rev-vdW-DF2 gives the band of the antisymmetric N-H stretch of hydrogen-bonded NH2 bonded to Si (one mode per cell) at the reacting site after the step N-H* + Si(nPr)(OMe)3 → N-Si(nPr)(OMe)2* + MeOH on β-Si3N4(0001) with 6.0 NH2 and 6.0 NH per nm² (1.5 nm² cell) (remark: not checked against measurements; the product may have lower forms) an IR intensity per cell with the field normal to the surface of 12 km/mol.
GGA-PBEsol gives the band of the antisymmetric Si-O stretch of O bonded to Mg and two Si (mixed with the bend of OH bonded to Si; 2 modes per cell) at the reacting site before the step Mg-O-H* + Hf(NMe2)4 → Mg-O-Hf(NMe2)3* + HNMe2 (earlier: MgCp2 binds at O-H and loses Cp as CpH, then H2O replaces the grafted group's Cp with OH, releasing CpH) on OH-terminated α-cristobalite SiO2(101) with 4.9 single Si-OH groups per nm² (in-plane cell area of 1.6 nm²) (remark: not checked against measurements; other bonds also changed, which the equation doesn't show; rough, from few k-points) an IR band intensity per simulation cell (sum over both field directions parallel to the surface) of 770 km/mol.
GGA-PBEsol gives the band of the bend of OH bonded to Al and In (the lower in wavenumber of 2 such; one mode per cell) at the reacting site after the step O-AlCl2* + H2O → O-AlCl(OH)* + HCl (earlier: AlCl3 monomer binds at O-H and loses Cl as HCl) on amorphous InGaZnO4 with 6.9 OH per nm² (1.2 nm² cell) (remark: not checked against measurements; one small patch, and a learned potential made the glass; the product may have lower forms; rough, from few k-points) an IR band intensity per simulation cell (sum over both field directions parallel to the surface) of 140 km/mol.
GGA-PBEsol predicts that the band of the skeletal bend at C bonded to three C and N (mixed with the rock of CH3 bonded to C; skeletal bend at Mo bonded to three N and Si; the higher in wavenumber of 2 such; one mode per cell) at the reacting site after the step Si-H* + Mo(NtBu)2(NMe2)2 → Si-Mo(NtBu)2(NMe2)* + HNMe2 on H-terminated Si(100)-(2×1) (one H per dimer atom) (in-plane cell area of 1.2 nm²) (remark: not checked against measurements; the product may have lower forms; rough, from few k-points) has an IR band intensity per simulation cell (sum over both field directions parallel to the surface) of 12 km/mol.
rev-vdW-DF2 predicts that the band of the in-plane vibration of H bonded to three Mo (the lower in wavenumber of 2 such; one mode per cell) at the reacting site after the step H2O → OH* + H* (H2O dissociates at a bond to H) on Mo(110), with half a layer of O in threefold hollows (2×1) (1.1 nm² cell) (remark: not checked against measurements; the product may have lower forms) has an IR intensity per cell with the field normal to the surface of 0.0 km/mol.
r2SCAN+rVV10 gives the band of the rock of CH3 bonded to C (mixed with the bend of CH bonded to two C and Ru; 2 modes per cell) at the reacting site after the step Ru(EtCp)2 → C14H17Ru* + H* (Ru(EtCp)2 dissociates at a C-H bond of an ethyl's CH3) on clean Ir(111) (in-plane cell area of 1.0 nm²) (remark: not checked against measurements; the product may have lower forms) an IR intensity per cell with the field normal to the surface of 0.4 km/mol.